We ran DFT-r2SCAN on a (110)-oriented surface of tetragonal CoCuNi (I4mm) (5.3 Å slab) and found that its total magnetic moment per atom is 0.89 Bohr magnetons per atom.

We ran DFT-PBEsol on cubic CoFeMn2 (F-43m) and found that its total magnetic moment per atom is 1.70 Bohr magnetons per atom.

We ran DFT-PBE on a (110)-oriented surface of cubic Cr3Si (Fm-3m) (8.0 Å slab) (remark: doubtful) and found that its total magnetic moment per atom is 0.51 Bohr magnetons per atom.

When a (001) film of CoNiPt (~13 Å slab cut parallel to {0001} of the hexagonal parent structure, with Pd occupying the outermost Pt sites) is calculated with DFT-PBEsol, the total magnetic moment per atom is 0.98 Bohr magnetons per atom.